When a Zn atom (neighbours O at 1.90, 1.91, 1.98 and 2.11 Å; nearest metal In at 3.06 Å; 2.87 Å from the defect) at interstitial H (charge +1; as a hydroxyl; nearest metals In at 2.6 Å, In at 2.7 Å, Zn at 2.9 Å, In at 2.9 Å and In at 3.1 Å) in amorphous In-Ga-Zn oxide (In:Ga:Zn = 3:1:1) is calculated with LAK ΔSCF on r2SCAN geometries (remark: not checked against measurements; a learned potential made the glass; without the cell's charged background, about 0.2 eV higher per unit of positive charge), the zinc 2p core-level binding energy minus its mean value in the film without defects is 0.38 eV.
When the reaction chain-C6* → CCCCC* + C* on Si-terminated IrSi(011) (axes b < a < c) (chain-C6: a chain of bare carbon atoms) is calculated with RPBE//rev-vdW-DF2 (remark: not checked against measurements), the ΔE of reaction with adsorbates at infinite separation is 1.41 eV.
We ran transition-state theory on HSE06-D3(BJ)//r2SCAN+rVV10 on the reaction [C2H3O2]* + HfCp2Me2 → Me* + [C2H3O2]Hf(C5H5)2Me (HfCp2Me2 = bis(cyclopentadienyl)dimethylhafnium) at a full inhibitor layer of acetic acid (bound by AcOH + NH2* → C2H3O2* + NH3; 4.3 per nm²), less one molecule per cell, on amorphous Si3N4 with 4.3 NH2 and 4.3 NH per nm² (1.16 nm² cell, gas at 10 Pa) (remark: not checked against measurements; its edge-sharing tetrahedra may be unusually reactive; one patch of a glass that a learned potential made; the slab has a lower form; with estimated vibrations) and found that its log10 of the rate constant from the adsorbed state in s⁻¹ at 250 °C is -10.1.
We ran HSE06 on r2SCAN geometries on an O atom (bonded to 2 Ga and 2 Zn; 3.13 Å from the defect) at an O vacancy (charge 0; the missing O was bonded to 2 Ga and 1 Zn; nearest metals Ga at 1.7 Å, Ga at 1.8 Å, Zn at 1.9 Å, Zn at 2.9 Å and Zn at 3.6 Å) in low-density amorphous InGaZnO₄ (5.24 g/cm³) (remark: such values missed their lab check; a learned potential made the glass; the sign means little, as η is near 1) and found that its nuclear quadrupole coupling constant C_Q of ¹⁷O is -2.15 MHz.
When a (112) twinning interface in monoclinic HfO₂ is calculated with r2SCAN (remark: not checked against measurements), the bulk cleavage energy on the grain boundary planes is 3.81 J/m^2.
When InMe3 adsorbed on Si(111), with one H on each top Si atom (intact molecule, surface coverage 0.87 nm^-2) is calculated with RPA@PBEsol//r2SCAN+rVV10 (remark: not checked against measurements), the binding energy to the surface (negative if bound) is -0.31 eV.
When gaseous Hmmp (name: 1-methoxy-2-methyl-2-propanol) is calculated with ωB97M-V//ωB97X-D3(BJ), the O 2p weight in the hole orbital created by vertical ionization is 62 %, the C 2p weight in the hole orbital created by vertical ionization is 28 %, the H 1s weight in the hole orbital created by vertical ionization is 6 % and the RMS radius of the orbital vacated by vertical ionization is 1.6 Å.
When randomly placed O atoms on N sites in HfN in Fm-3m (5.8 per 100 lattice sites, or 12% of the N sites) is calculated with LDA on PBEsol geometries, the N(EF) is 0.30 states/(eV atom).
When the recoil ejection of H3O from the surface of α-quartz SiO2(0001) with 9.7 geminal silanols per nm², then modified (added HCl: 4.2 per nm²) (kick along the outward normal to the group H3O as a whole, which has no covalent bonds to the surface and whose O is outermost, 1.44 nm² cell at 0 K) is calculated with PBEsol on r2SCAN geometries (remark: not checked against measurements; it's an ion on the surface but leaves neutral, so this includes moving an electron), the energy required to fully detach neutral H₃O without re-optimisation of either fragment is 6.42 eV.
When AlHF₂ adsorbed on the Ir(111) surface is calculated with optB88-vdW//rev-vdW-DF2 (remark: the same calculation in rev-vdW-DF2 missed its lab check on binding energies; a bond is so stretched that an adsorbate may be little more than its pieces), the G_ads (harmonic), 10 Pa, 200 °C is -1.26 eV, the G_ads (harmonic), 10 Pa, 300 °C is -1.02 eV and the G_ads (harmonic), 10 Pa, 400 °C is -0.77 eV.
When an isolated neutral Rb–Rh atom pair (lowest electronic state found, interaction energy divided by the bare nuclear Coulomb repulsion) is calculated with scalar-relativistic r2SCAN (remark: not checked against measurements), the interatomic screening function at 1.3 Å separation is 0.00243, the interatomic screening function at 1.4 Å separation is 0.00162, the interatomic screening function at 1.5 Å separation is 0.00104, the interatomic screening function at 1.6 Å separation is 0.000643, the interatomic screening function at 1.8 Å separation is 0.000186 and the interatomic screening function at 2 Å separation is 1.28e-06.
When the gas-phase EI fragmentation BCl₂(NSi₂H₆) + e⁻ → [BCl(NSi₂H₆)]⁺ + Cl + 2e⁻ is calculated with ωB97M-V//ωB97X-D3(BJ) (remark: not checked against measurements), the thermochemical threshold at 0 K is 11.29 eV.
When the reaction Hf(NMe2)4 → C8H23HfN4* + H* (by C-H scission; Hf(NMe2)4 = tetrakis(dimethylamido)hafnium) at a full inhibitor layer of hexafluoroacetylacetone (enol) (bound by Hhfac → C5HO2F6* + ½ H2; 2.5 per nm²) on clean (0001) surface of ruthenium (cell footprint 1.57 nm², gas pressure set to 10 Pa) is calculated with transition-state theory on optB88-vdW//r2SCAN+rVV10 (remark: not checked against measurements; a product has no bond to the surface, and might desorb; assumes that the H is carried off; the inhibitors move aside, over an unknown barrier; with estimated vibrations), the log10(r_net / s⁻¹) per site at 150 °C, competing reactions neglected is -2.5, the log10(r_net / s⁻¹) per site at 250 °C, competing reactions neglected is -3.3 and the log10(r_net / s⁻¹) per site at 350 °C, competing reactions neglected is -3.8.
When the first transition state in the aqueous oxidation of the Si-Si bond of SiH2(OH)-SiF3 (a cluster model of silicon) by H2O2 (3 further explicit waters, etchant at 1 mol/L, multistep oxidation; at this point: Si-O forms and H transfer) is calculated with ωB97M-V/SMD//B3LYP-D4, the Si-Si WBO (bond to leaving group) is 0.88, the net atomic charge of the silicon centre from intrinsic atomic orbitals is 0.74 e and the IAO charge on the leaving Si is 1.63 e.
We ran RPBE//PBE0-D3(BJ) on the gas-phase reaction WF4 → WF3 + F and found that its reaction enthalpy ΔrH at T = 298 K is 506.2 kJ/mol.
We ran r2SCAN+rVV10 on an unsupported 6-cation-layer (001) slab cleaved from ferroelectric o-ZrO₂ (Pca21) (polar axis along c, 1 × (O → 2 Cl) per face per 27 Å² cell, face polarity as cut) (remark: not checked against measurements; the film left that phase as it relaxed, and what it became depends on the search) and found that its average Bader charge on the cations of cation plane 1, counting from the surface with positive polarization charge is 2.57 e, its average Bader charge on the cations of cation plane 2, counting from the surface with positive polarization charge is 2.68 e, its average Bader charge on the cations of cation plane 3, counting from the surface with positive polarization charge is 2.68 e, its average Bader charge on the cations of cation plane 4, counting from the surface with positive polarization charge is 2.68 e, its average Bader charge on the cations of cation plane 5, counting from the surface with positive polarization charge is 2.68 e and its average Bader charge on the cations of cation plane 6, counting from the surface with positive polarization charge is 2.57 e.
We ran r2SCAN+rVV10 on rutile-type TiO₂ with 2 La on the Ti sublattice and 2 Cl on the O sublattice per 8-formula-unit cell (most stable of the configurations tested, unstressed P1 structure, axes as in ideal rutile with a ≤ b) (remark: this method missed its lab check; the rutile cell is probably only metastable; the rutile cell is partly reconstructed; undoped rutile TiO2 comes out much too soft) and found that its frequency of the soft mode polarized along a is 125 cm⁻¹, its frequency of the b-polarised soft phonon is 125 cm⁻¹, its polar soft-mode frequency ωSM along c is 142 cm⁻¹, its soft-mode fraction of the ionic dielectric constant along a is 0.13, its relative contribution of the soft mode to the lattice dielectric constant along b is 0.14 and its fraction of the c-axis ionic permittivity due to the soft mode is 0.13.
When Si₃Ge (P-4m2) doped to a level of 7.5×10²⁰/cm³ by replacing 2.08% of its Si with P (ordered alloy, periodic array of neutral dopants, site beside 4 Si, at the undoped r2SCAN lattice, site symmetry -42m, no spin-orbit coupling) is calculated with r2SCAN (remark: the same calculation in HSE06 missed its lab check; another form is close in energy, and other methods may prefer it), the rigid-band conductivity effective mass of the pure host at the same free-electron density is 0.444 m_0 and the bare plasma frequency ωp of the pristine host under rigid-band n-type doping to the same carrier density is 1.53 eV.
We ran B2GP-PLYP-D3(BJ)//ωB97X-D3(BJ) on gaseous BCl2(NH2) (name: aminodichloroborane) (remark: not checked against measurements; the ion is at best metastable) and found that its E(neutral) − E(anion) at the anion's equilibrium geometry is 0.69 eV.
We ran rev-vdW-DF2 on substitutional Sn on one Al site 2.8 Å below the Al-terminated RuAl(100) surface (remark: this method missed its lab check on pure metals) and found that its substitution energy E_sub (Sn from solid α-Sn, Al to solid Al) is 1.40 eV and its segregation energy ΔE_seg referenced to a like site 5.8 Å beneath the surface (negative values favour this site) is 0.06 eV.
We ran r2SCAN+rVV10//rev-vdW-DF2 on the reaction Si2H6* → 2 SiH3* on Si-terminated CoSi2(111) precovered with 16.1 Si per nm² (surface cell area 1.12 nm²) (remark: not checked against measurements) and found that its ΔE of reaction with adsorbates at infinite separation is -1.41 eV.
We ran r2SCAN on a free-standing [111] nanowire (d = 1.06 nm) of Rh in Fm3̄m (42 atoms per period) (remark: magnetic here, unlike the bulk, perhaps spuriously; functionals differ widely on its moments) and found that its largest local magnetic moment on any atom is 1.18 μ_B, its lowest site magnetic moment (largest moment taken as positive) is -1.10 μ_B and its signed sum of atomic magnetic moments in the 42-atom cell is 5.44 μ_B.
When the reaction SiI2* → SiI* + I* on Si-terminated TaSi2(10-12) is calculated with optB88-vdW//rev-vdW-DF2 (remark: the same calculation in rev-vdW-DF2 missed its lab check), the activation barrier relative to the adsorbed reactant is 0.01 eV and the ETS relative to the gas-phase reactant is -2.18 eV.
We ran r2SCAN on an O atom (bonded to 1 Ga and 2 Zn; to 1 In, 1 Ga and 2 Zn without the defect; 2.58 Å from the defect) at interstitial H (charge -1; as H on metal; nearest metals Ga at 1.6 Å, Zn at 1.9 Å, Ga at 2.5 Å, Zn at 3.2 Å and Zn at 3.5 Å) in amorphous In-Ga-Zn oxide (In:Ga:Zn = 1:3:6) (remark: such values missed their lab check; a learned potential made the glass; usually not the lowest form at this charge) and found that its nuclear quadrupole coupling constant C_Q of ¹⁷O is 3.55 MHz and its electric-field-gradient (EFG) asymmetry η is 0.34.
We ran r2SCAN+rVV10 on Zr-doped o-HfO₂ (Pca2₁) at 50% of the cation sites, with the dopants layered in successive adjacent cation planes perpendicular to b (no applied stress or strain, modeled with a Hf₁₆Zr₁₆O₆₄ cell) (remark: not checked against measurements) and found that its mean high-frequency relative permittivity is 4.90.
When an O atom (bonded to 2 In and 1 Ga; 2.44 Å from the defect) at an O vacancy holding two H (charge +2; as one H on metal and a hydroxyl; the missing O was bonded to 4 In; nearest metals In at 2.0 Å, In at 2.3 Å, In at 2.4 Å, In at 2.7 Å and In at 3.6 Å) in amorphous InGaZnO_x (In/Ga/Zn molar ratio 2/1/1) is calculated with HSE06 on r2SCAN geometries (remark: such values missed their lab check; a learned potential made the glass), the nuclear quadrupole coupling constant C_Q of ¹⁷O is 4.46 MHz.
When an interstitial sodium atom at an extrinsic-type stacking fault lying in the (111) plane of Ge in Fd3̄m (charge state +1) is calculated with PBEsol on rescaled r2SCAN geometries (VASP) (remark: not checked against measurements), the segregation energy at the most favorable site in or next to the fault (negative if bound) is -0.515 eV.
When Zr-doped wurtzite AlN with Zr on 12.5% of cation sites and charge-compensating vacancies on 4.17% of cation sites (zero external stress, single Al₄₀Zr₆N₄₈ SQS cell, concerted ferroelectric switching via layered hexagonal geometry) is calculated with r2SCAN+rVV10 (remark: this method missed its lab check; real films switch at far lower fields), the homogeneous-switching coercive field from the path's steepest slope, forward is 20.7 MV/cm and the backward-switching intrinsic Ec, from the steepest gradient of the energy–polarization path is 20.4 MV/cm.
We ran r2SCAN+rVV10 on AlMe3 adsorbed on hydroxylated anatase TiO2(001), with 4.7 terminal OH per nm² (coverage 0.78 per nm², reacted: split into AlCH3 (on O) and C2H6 (unbound), 2 Al-C bonds opened and 1 C-C bond formed) (remark: not checked against measurements; electrons probably enter the slab's conduction band, so it's sensitive to the cell and method; the real surface's reconstruction is left out; counts from the monomer, though the vapour can be largely dimers; other products may be lower) and found that its energy of reactive adsorption from the gas phase, negative for exothermic adsorption is -2.45 eV.
We ran HSE06 (relaxed in HSE06) + transition-state theory with r2SCAN prefactors on vacant O site in amorphous In–Ga–Zn oxide (In:Ga:Zn = 1:2:1) (S1 (171-atom structural model)) (remark: a learned potential made the glass; not checked against measurements) and found that its base-10 logarithm of the defect diffusivity in cm²/s at 100 °C in the +2 charge state is -21.7, its base-10 logarithm of the defect diffusivity in cm²/s at 200 °C in the +2 charge state is -17.2, its base-10 logarithm of the defect diffusivity in cm²/s at 300 °C in the +2 charge state is -14.2 and its base-10 logarithm of the defect diffusivity in cm²/s at 400 °C in the +2 charge state is -12.2.
We ran ωB97M-V//ωB97X-D3(BJ) on the gas-phase dissociation NHiPr⁺ (rearranged) → NiPr + H⁺ (parent molecule: isopropylaminyl radical) (remark: not checked against measurements) and found that its dissociation energy (T = 0 K) is 12.31 eV.
We ran PBE0-D3(BJ)//ωB97X-D3(BJ) on the dipolar dissociation (DD) channel e⁻ + HfCl(OH)₃ → Cl⁻ + [Hf(OH)₃]⁺ + e⁻ (gas phase) (remark: not checked against measurements) and found that its thermochemical threshold at 0 K is 8.20 eV.